Simulation summary

Formula & Case & Method & Remark & IAO-derived net atomic charge q(Si) in the ground state [e] \\
\hline
model 3 of the SiO$_{2}$/Si(001) interface & Si atom (bonded to 3 O at 1.64 Å and 1 Si at 2.43 Å; 1.4 Å into the amorphous SiO2 from the interface) in a stack & HSE06 & one small model of the interface & 1.49 \\